In-O bond scission in In(OH)2(H2O)-OSi(OH)3 (In silicate cluster model) by aqueous HF in the presence of H3O⁺, 3 extra explicit H2O, [preassociated etchant] = 1 M, via initial coordination of the entering group to the metal by LC-ωPBE-D3(BJ)/SMD//B3LYP-D4 (remark: this method missed its lab check; the change with temperature is unreliable; the metal has fewer neighbors than in many solids, so may react far more easily than its film; the metal may hold too few waters; ωB97M-V's barriers on metals are below measured ones; forms with a further bridge, which can be much lower, were left out) → log10 of the Eyring rate per bond in s⁻¹ (80 °C, 1 mol/L of preassociated etchant) 6.3
α-GaN, Li_Ga–Fe_Ga pair, charge +1, spin 3, about Cs symmetry, nucleus: Ga with 4 N at 1.93 to 1.95 Å, 5.57 Å from the atom with the most spin, mean of 2 alike by r2SCAN on HSE06 geometries (remark: may be spin-contaminated; the isotropic part lacks core polarization; in a test radical the isotropic part was over 25% off the all-electron value) → isotropic ⁶⁹Ga hyperfine coupling a -17.6 MHz, axial ⁶⁹Ga hyperfine coupling b (A∥ = a + 2b) 0.37 MHz
BN (space group F-43m), interstitial H next to interstitial H, charge +1, spin 1/2, about C3v symmetry, nucleus: N with 1 H at 0.98 Å and 3 B at 1.54 Å, 3.71 Å from the atom with the most spin by r2SCAN on HSE06 geometries (remark: this charge is never the stable one; in a test radical the isotropic part was over 25% off the all-electron value) → isotropic ¹⁴N hyperfine coupling a 6.85 MHz, axial ¹⁴N hyperfine coupling b (A∥ = a + 2b) 1.41 MHz
gas-phase reaction Ir(NH2)F5 + NH3 → Ir(NH2)2F4 + HF by ωB97M-V//ωB97X-D3(BJ) (remark: this method missed its lab check on transition metals' reaction enthalpies; strong spin-orbit coupling is left out) → reaction enthalpy at 298 K -81.2 kJ/mol, Gibbs energy of reaction at 100 °C and 1 bar -76.7 kJ/mol, Gibbs energy of reaction at 200 °C and 1 bar -75.8 kJ/mol, Gibbs energy of reaction at 300 °C and 1 bar -75.3 kJ/mol, Gibbs energy of reaction at 400 °C and 1 bar -74.9 kJ/mol
a single Co adatom on Rh(111) under 3% of biaxial compression by GGA-PBEsol (remark: the same calculation in r2SCAN+rVV10 missed its lab check on metal adatoms) → adsorption energy from the free atom (negative if bound) -4.245 eV
hafnon (HfO4Si), Si_Hf–N_O pair, charge -2, spin 1/2, about C1 symmetry, nucleus: Si with 1 N at 1.68 Å and 2 O at 1.77 to 1.79 Å, part of the defect and with the most spin by PBEsol on HSE06 geometries → net spin on the atom (in its Voronoi cell) 0.585 electrons
pristine anatase TiO2(101), F atom (bonded to Ti of the surface; F-surface Ti 1.95 Å) of reacted NF3 (split into NO (with O from the slab, with no bond to the surface) and 3 × F (on Ti)), 0.86 nm⁻² coverage by r2SCAN on r2SCAN+rVV10 geometries (remark: other products may be lower; less sure, as electrons probably drifted into a level that the hole pulls down) → Bader charge of F (with the core hole, counting its charge) 0.02 e, adsorbate's gain of Bader electrons with the core hole (which overstates the charge transfer) 0.37
splitting of chemisorbed Al(CH2CHCH2)Cl into adsorbed Al(CH2CHCH2) and a chlorine adatom on Al-terminated NiAl(100) by rev-vdW-DF2 (remark: this method puts whole depositions too far uphill) → reaction energy (each species adsorbed separately) -0.22 eV
pristine monoclinic HfO2(001), surface Hf atom (bonded to 5 O and H, and to C of the adsorbate; 0.8 Å below the adsorbate-free surface's top heavy atom) beside intact adsorbed GaEt3, 0.95 nm⁻² coverage by r2SCAN ΔSCF on r2SCAN+rVV10 geometries (remark: its lab check passed, but had no case like this; the surface is metastable, as it has a lower form; its calibration, in a metal, may not carry over; less sure for a transition metal in a compound) → core-level Hf 4f7/2 binding energy (from the vacuum level of the adsorbate-free surface, calibrated to one measured line) 22.15 eV
GaF3(01-12) at its fivefold site, ligand transfer F* + GeCl4 → Cl* + GeFCl3, which hands Cl to a top Ga atom (originally bonded to 5 F), 2.01 nm² cell by ωB97M-V//r2SCAN+rVV10 (remark: not checked against measurements; the ligand ends on another atom) → reaction energy (from the separated reactants to the separated products) -0.16 eV, desorption energy of the gaseous product 0.64 eV
indium gallium oxide (amorphous, 1 In per 5 Ga), O atom (of a hydroxyl; neighbours Ga at 2.02 Å (which has 5 O), Ga at 2.15 Å (5 O), In at 2.32 Å (6 O); H at 0.991 Å; 0.99 Å from the defect) at interstitial H (charge +1; as a hydroxyl; nearest metals Ga at 2.5 Å, Ga at 2.6 Å, In at 2.8 Å, Ga at 2.8 Å and Ga at 2.8 Å), 1 eV broadening applied, energy calibrant: measured ZnO peak by r2SCAN with a full core hole (remark: not checked against measurements; a learned potential made the glass; includes a lasting rearrangement of the glass) → peak cross-section of the O K-edge absorption (1st of 2 peaks) 1.17 Mb, peak cross-section of the O K-edge absorption (2nd of 2 peaks) 1.08 Mb
sublimation 1/2 Li2(C11H25N2Si)2(s) → LiC11H25N2Si(g) (C11H25N2Si has SMILES CC(C)[N-][Si](C)(C)CN1CCCCC1), C2/c molecular crystal with 2 formula units in the primitive unit cell by r2SCAN+rVV10//rev-vdW-DF2 (remark: the same calculation in rev-vdW-DF2 missed its lab check on differences between like compounds) → static sublimation energy (no vibrations) 179.1 kJ/mol, sublimation enthalpy at 298 K (estimated as the static energy minus 2RT) 174.2 kJ/mol